First-principles data

Compound; Space group; System; Theory; Remark; Result
polar o-phase (Pca21) Hf₀.₂₅Zr₀.₇₅O₂ containing uncompensated O vacancies at a site concentration of 3.12%; -; stress-free, one quasi-random Zr24Hf8O62 cell, uniform polarization reversal with oxygen crossing the cation planes, through Pbcm; r2SCAN+rVV10; -; "mean travel of the anions relative to the cations 0.693 Å; effective charge of an anion over its travel -2.03 e"
HfO₂(1̄11) (monoclinic, hydroxylated, terminal OH 2.3/nm², bridging OH 2.3/nm²); -; band of the torsion of OH bonded to Hf (3 modes per cell), 1.3 nm² cell; DFT (PBEsol); such values missed their lab check in r2SCAN+rVV10; harmonic wavenumber (intensity-weighted mean) 544 cm-1
hydrogen-containing amorphous carbon (36 at.% H, cell formula C₉₆H₅₄); -; one HF molecule, at one cell's bottleneck, in a ring of 27 C atoms, centred 1.53 Å from the nearest atom of the undisturbed glass, closest contact H to H 1.69 Å; rev-vdW-DF2 on r2SCAN+rVV10 geometries; "not checked against measurements; the glass is a bond-switching model"; "barrier to permeation (highest point of the easiest path through the glass, relative to the free gas) 0.77 eV; barrier to diffusion (highest point of the easiest path through the glass, relative to the lowest site) 1.16 eV"
a C dangling bond (backed by three C) near the interface of SiO2 on diamond(111); -; 0.7 Å into the diamond from interface 1, total charge 0, reaction: C• + H2 → C-H + H; RPBE; "one path at one site in one model; not checked against measurements"; "forward barrier 0.65 eV; reverse barrier 0.43 eV; reaction energy (final less initial state) 0.22 eV"
aqueous C2H10N2²⁺; -; "singlet, protonated at amine N ×2; ligand, in any protonation state: ethylenediamine"; ωB97M-V/SMD//B3LYP-D4 with 12 explicit outer waters; a structure keeps a stray imaginary mode; mean total intrinsic atomic orbital charge on the outer waters 0.32 e
freestanding ZnO thin film with (101̄0) orientation and 4 cation layers derived from the wurtzite structure (P63mc); -; bare; LDA on r2SCAN+rVV10 geometries; not checked against measurements; "surface energy (mean of both faces) 1.13 J/m2; energy relative to the bulk wurtzite (P63mc) phase 296.1 meV per cation; magnitude of the difference between its faces' vacuum levels 0.01 eV"
tetragonal BaTiO₃; -; point defect Nᵢ; DD-RSH-CAM; "the perfect host is probably unstable at 0 K; a lower state may be missing; a further charge may be stable; this method missed its lab check"; "highest stable charge 3 e; lowest stable charge -1 e"
AlMe2Cl adsorbed on amorphous SiO2 with 2.1 OSiMe3 and 2.1 OH per nm²; -; coverage 0.69 per nm², intact; rev-vdW-DF2//r2SCAN+rVV10; "not checked against measurements; distant slab atoms move, so it may depend on the cell's size; one small patch, and a learned potential made the glass; counts from the monomer, though the vapour can be largely dimers; the surface is metastable, as it has a lower form"; adsorption energy (negative if bound) -1.17 eV
sapphire (Al₂O₃); -; point defect Cuᵢ; HSE06 hybrid DFT; "a lower state may be missing; the carriers may be the host's own; less sure for a partly filled d or f shell; the host's gap may be too narrow; this method missed its lab check"; "transition level above valence band (+3/+2) 0.76 eV; transition level below conduction band (+3/+2) 7.35 eV; transition level above valence band (+2/+1) 2.77 eV; transition level below conduction band (+2/+1) 5.34 eV; transition level above valence band (+1/-1) 7.22 eV; transition level below conduction band (+1/-1) 0.89 eV"
AlF2 adsorbed on Mo(111); -; -; RPBE//rev-vdW-DF2; the same calculation in rev-vdW-DF2 missed its lab check; formation energy (against Al(s), HF(g) and H2(g)) -4.25 eV
Ir; Fm3̄m; unsupported (111) film with a thickness of 2.22 nm, made, 10 atomic layers, 300 K, current along [1-21]; r2SCAN meta-GGA; not checked against measurements; "ballistic conductance per width 50.2 G₀/nm; ballistic conductance per cross-sectional area 1.75 ×10¹⁵ S/m²; ratio to the bulk's ballistic conductance per area 0.879; ratio to the bulk's conductivity (at the same constant relaxation time) 0.736"
elementary step CH₃CH(CH₃)OH* → CH₃C(CH₃)OH* + H* on EtCp-covered Ru(0001) (1.9 EtCp nm⁻²); -; 1.59 nm² cell; harmonic transition-state theory on optB88-vdW//rev-vdW-DF2; "the same calculation in rev-vdW-DF2 missed its lab check on clean surfaces' barriers; may be too fast, as any rise to the separated fragments isn't counted"; "log10 of the forward rate constant in s⁻¹ (200 °C) 1.3; log10 of the forward rate constant in s⁻¹ (300 °C) 3.2; log10 of the forward rate constant in s⁻¹ (400 °C) 4.5"
wurtzite Al₀.₆₇Sc₀.₃₃N(0001) thin-film capacitor with its top and bottom Al(111) electrodes shorted together; -; 8 cation planes thick, ordered alloy with zigzag chains of the rarer cation, fcc Al strained to fit the film, abrupt single-domain model, with 1/3 N removed for each outermost cation at its top interface, polarized away from the top interface; PBEsol on r2SCAN+rVV10 geometries; "not checked against measurements; an electrode reconstructed in the reference capacitor; includes any change in the interface's reconstruction"; energy change from the stoichiometric interface (relative to N2 at 0 K, uncorrected) 3.18 eV per N removed
gas-phase dissociative ionization e⁻ + AlMe2(OH2) → AlMe(OH2)⁺ + CH3 + 2 e⁻; -; -; B2GP-PLYP-D3(BJ)//ωB97X-D3(BJ); not checked against measurements; thermochemical threshold energy at 0 K 8.51 eV
atomic bromine adsorbed as a layer on N/Ti-terminated TiN(100); -; 1.07 nm² cell; rev-vdW-DF2; not checked against measurements; "mean formation energy per adsorbate (0.9 per nm², against Br2(g)) -2.24 eV; mean formation energy per adsorbate (1.9 per nm², against Br2(g)) -2.15 eV; mean formation energy per adsorbate (2.8 per nm², against Br2(g)) -2.09 eV; mean formation energy per adsorbate (3.7 per nm², against Br2(g)) -2.04 eV; mean formation energy per adsorbate (5.6 per nm², against Br2(g)) -1.93 eV; mean formation energy per adsorbate (6.5 per nm², against Br2(g)) -1.85 eV"
amorphous In-Ga-Zn oxide (In:Ga:Zn = 2:1:2); -; O atom (bonded to 1 In and 3 Zn at 1.98 to 2.11 Å), defect-free, quenched sample 4; LAK on r2SCAN geometries; "such values missed their lab check; a learned potential made the glass"; quadrupole coupling C_Q of ¹⁷O -3.66 MHz